First-principles data

Within r2SCAN+rVV10, N₂ adsorbed on fluorinated bixbyite In₂O₃(111) with 3.4 bridging F per nm² (coverage 0.56 per nm², intact) is found to have a shortest bond from adsorbate N to surface In of 2.71 Å and a largest change in N-N bond length on adsorption of 0.000 Å.